{"compound": "polar orthorhombic HfO2 (space group 29) with cation-site Y at 6.25% and compensating O vacancies on 1.56% of the O sublattice", "system": "(001) film at 0% biaxial strain, one quasi-random Hf30Y2O63 cell, single domain, axis 1 the long one and 3 along the polarization as counted from fluorite", "method": "r2SCAN+rVV10", "remark": "not checked against measurements", "elastic tensor component C44 [GPa]": 92, "elastic tensor component C55 [GPa]": 87, "elastic tensor component C66 [GPa]": 125}
{"compound": "C in place of one Si atom in the top plane of the Si-terminated NiSi2(111) surface", "system": "C relaxes off the site", "method": "RPBE on rescaled rev-vdW-DF2 geometries", "remark": "the same calculation in rev-vdW-DF2 missed its lab check on pure metals; reference state: a whole plane shifted sideways, so it may depend on the slab's size", "E_seg (vs. equivalent site 4.6 Å deep, negative when this site is preferred) [eV]": -0.63}
{"compound": "Cr + Ta system (two neutral atoms in free space)", "system": "lowest electronic state found, relative to the separate atoms", "method": "scalar-relativistic MP2", "remark": "not checked against measurements; lacks spin-orbit coupling, which matters here", "energy relative to the separated atoms at R = 1 Å [eV]": 113.5, "energy relative to the separated atoms at R = 1.1 Å [eV]": 63.03}
{"compound": "amorphous InGaZnO4 (a-InGaZnO4)", "system": "O atom (bonded to 1 In, 1 Ga and 2 Zn; to 1 In, 2 Ga and 1 Zn without the defect; 3.55 Å from the defect) at interstitial H (charge +1; as a hydroxyl; nearest metals Ga at 2.5 Å, In at 2.6 Å, In at 2.7 Å, In at 2.9 Å and Ga at 2.9 Å)", "method": "HSE06 on r2SCAN geometries", "remark": "such values missed their lab check; a learned potential made the glass; includes a lasting rearrangement of the glass; the sign means little, as η is near 1", "C_Q (e²qQ/h) of ¹⁷O [MHz]": 2.61}
{"compound": "Al(C2H5)3 on the mixed aluminum/scandium-terminated Al3Sc (111) surface", "method": "rev-vdW-DF2", "ΔE_ZPE upon adsorption [eV]": -0.02, "Bader charge on the adsorbate (net) [e]": -0.40, "ΔΦ (after minus before adsorption) at one adsorbate per 1.16 nm² [eV]": -0.14, "highest harmonic vibrational frequency of the adsorbate [1/cm]": 2991}
{"compound": "NiSi", "space_group": "Pnma", "system": "Ti on Ni's site", "method": "PBEsol + defect scattering theory", "remark": "not checked against measurements", "average residual resistivity per at.% over crystal directions, dilute limit [μΩ cm per at.%]": 43.1}
{"compound": "free pair of neutral magnesium atoms", "system": "lowest electronic state found, relative to the separate atoms", "method": "scalar-relativistic PBE0", "remark": "not checked against measurements", "energy relative to the separated atoms at R = 0.35 Å [eV]": 971.1, "energy relative to the separated atoms at R = 0.4 Å [eV]": 696.9, "energy relative to the separated atoms at R = 0.45 Å [eV]": 520.0, "energy relative to the separated atoms at R = 0.5 Å [eV]": 403.4, "energy relative to the separated atoms at R = 0.6 Å [eV]": 266.8, "energy relative to the separated atoms at R = 0.7 Å [eV]": 162.3}
{"compound": "α-quartz SiO2", "system": "P replacing O (P_{O}), net spin 1 μB at charge +2 and 2 μB at charge +1, in a metastable form at charge +2", "method": "DFT (r2SCAN)", "remark": "it has rearranged away from the named sites; the spin is unsure; a lower electronic state was found; such values missed their lab check", "structural relaxation energy of the q = +1 state from the atomic positions of the q = +2 state [eV]": 2.79}
{"compound": "SnO2 (P42/mnm) with Mo on 6.25% of the Sn sites (1.7×10²¹ cm⁻³)", "system": "periodic array of neutral dopants, at the undoped r2SCAN lattice, no spin-orbit coupling", "method": "HSE06 on r2SCAN geometries", "remark": "not checked against measurements", "calculated mean energy of the second-lowest majority-spin impurity band in the gap (above the valence band edge) [eV]": 2.12, "calculated bottom of the second-lowest majority-spin impurity band in the gap (above the valence band edge) [eV]": 2.10, "calculated top of the second-lowest majority-spin impurity band in the gap (above the valence band edge) [eV]": 2.18, "filling of the second-lowest majority-spin impurity band in the gap [%]": 100, "share on Mo of the second-lowest majority-spin impurity band in the gap [%]": 70, "site-projected weight on the neighbors of Mo (second in-gap impurity band from the bottom, majority spin) [%]": 21}
{"compound": "Ruddlesden–Popper (RP) compound Sr5Ti4O13", "system": "(001) film at +0.5% biaxial strain, space group C2/c, the ideal Ruddlesden-Popper cell's axes a ≤ b, single domain at 0 K and fixed strain", "method": "DFT-LDA", "remark": "the same calculation in r2SCAN+rVV10 missed its lab check; functionals disagree on whether it's polar", "directionally averaged static relative permittivity εr": 413, "static relative permittivity along the film normal": 42.3, "static dielectric constant along a": 600, "b-axis static k value": 600, "static dielectric constant along c": 42.3}
{"compound": "gas-phase reaction Ta(nPr)Cl4 → TaCl4 + nPr", "method": "r2SCAN-D4//PBE0-D3(BJ)", "enthalpy of bond dissociation at 298 K [kJ/mol]": 203.7}
{"compound": "molecule of C3H3NS in an aqueous environment", "system": "singlet; ligand, in any protonation state: thiazole", "method": "B3LYP-D4/C-PCM with no outer waters", "vibrational zero-point energy [kJ/mol]": 144.3}